Computed values

| crystal | symmetry | case | theory | remark | calculated band-gap energy [eV] | experiment |
|---|---|---|---|---|---|---|
| Hf3Sc3Ru4Ga2 | I4/mmm | - | PBEsol | - | 0.00 | - |
| CGe3Sn6 | R3m, No. 160 | at 6 GPa | rVV10 | - | 0.00 | - |
| scandium bismuth sulfide (Sc3Bi2S) | C2/m, No. 12 | - | PBEsol | - | 0.00 | - |
| Mn-Fe-Zn compound Mn2FeZn | P4/mmm, No. 123 | - | HSE06 | doubtful: the cell isn't fully relaxed | 0.00 | - |
| aluminum niobium oxide (AlNbO4) | Cmmm, No. 65 | - | LDA | - | 1.27 | - |
| rutile HfO2 | P42/mnm, No. 136 | - | PBEsol0 | - | 6.39 | HfO2 (phase not stated): band gap 5.8 eV (approximate) |
| Ta-Mo-Au compound TaMoAu2 | Cmmm, No. 65 | on the lattice of TaMoIr2 | r²SCAN | - | 0.00 | - |
| Y2AsBi | P4/nmm | - | HISS | - | 0.00 | - |
| Ni2SiO4 | Fd-3m | - | HSE06 | - | 4.65 | - |
| calcium tin sulfide (Ca3SnS4) | P4/mmm, No. 123 | at 6 GPa | BEEF-vdW | - | 0.40 | - |
| radium strontium calcium bromide (Ra2SrCaBr8) | C2/m, No. 12 | +3% uniaxial strain along [010], other dimensions held | HISS | - | 5.49 | - |
| rock-salt MgSe | Fm-3m, No. 225 | -2% biaxial strain in the (001) plane | SCAN0 | - | 3.68 | unstrained MgSe (zinc blende, F-43m): band gap 4.05 eV (300 K) |
| Sc-Ti-Ir compound Sc3TiIr4 | P4/mmm, No. 123 | - | PBEsol | - | 0.00 | - |
| β-BaF6Zr | - | - | r²SCAN | - | 7.20 | - |
| 1T-TiS2 | P-3m1 | +1% uniaxial strain along [11-20] | HSE06+D3(BJ) | - | 0.38 | unstrained TiS2 (1T, P-3m1): band gap 0.17 eV |
| rubidium silver titanium fluoride (RbAgTiF6) | P312, No. 149 | on the lattice of KAgTiF6 | LDA | - | 2.24 | - |
| Al8As7Sb | P-4m2, No. 115 | - | HSE06 | - | 1.74 | - |
| F6GeLi2 | P-31m, No. 162 | on the lattice of Li2PbF6 | HSE06 | - | 8.24 | - |
| Ti3Ir2ZnGa2Al | Amm2 | - | SOGGA11 | - | 0.00 | - |
| TiCu | Pmmm | on the lattice of TiIr | HSE06 | - | 0.00 | - |
| B8 BaO | - | +2% biaxial strain in the (10-10) plane, other dimensions held | B3PW91 | - | 4.18 | unstrained BaO (phase not stated): band gap 3.98 eV (2 K, direct, at X) |
| Sr-Ga compound SrGa | C2/m, No. 12 | - | LDA | - | 0.00 | - |
| Sc3GeTe2 | P-3m1 | - | WC | - | 0.00 | - |
| S2SeSn4Te | P4mm, No. 99 | - | LDA | - | 0.00 | - |